DFT results

Crystal, Symmetry, Case, Theory, Result, experiment
BaCaAuCl2F3, Cmme, -, HSE06, calculated least direct gap 3.22 eV, -
Hg3AsSe4I, P63mc, -, HSE06+D3, calculated least direct gap 2.14 eV; density 7.52 g/cm³; energy above competing phases -14 meV/atom, -
AgCuCl2, P2/m, -, r2SCAN+rVV10, calculated least direct gap 0.77 eV, -
In2HfSe4, P3m1, -, HSE06, calculated least direct gap 2.15 eV, -
Na2Li4MgBeAl2S8, P1, spin polarisation off, r2SCANh, calculated least direct gap 5.20 eV; density 1.91 g/cm³, -
KLiSe, P4/nmm, -, HSE06, calculated least direct gap 3.64 eV, -
AuBrF, C2/m, -, rev-vdW-DF2, calculated least direct gap 1.08 eV, -
Pb3Se2Br2, C2/m, -, HSEsol, calculated least direct gap 1.57 eV; calculated band gap with spin-orbit coupling 1.04 eV; density 6.54 g/cm³; energy above competing phases 27 meV/atom, "Pb3Se2Br2 (cubic): band gap = 1.48 eV, density = 7.707 g/cm³ (X-ray density)"
AgBeAlTe3, Cc, -, HSE06, calculated least direct gap 2.75 eV; density 5.27 g/cm³; energy above competing phases 29 meV/atom, -
LiBF4, I41/amd, -, PBE0, calculated least direct gap 12.06 eV; density 2.57 g/cm³; energy above competing phases 64 meV/atom, LiBF4 (orthorhombic): density = 1.967 g/cm³
RhSeI, P3m1, -, r2SCAN+rVV10, calculated least direct gap 0.90 eV, -
OsOF3, P42/mnm, -, r2SCAN+rVV10, calculated least direct gap 0.95 eV, -